Calculated properties

orthorhombic MgCdSSe (space group Pmm2), neutral S on the Se site, 32-atom supercell, elemental reference states by PBEsol -> energy of formation -0.3 eV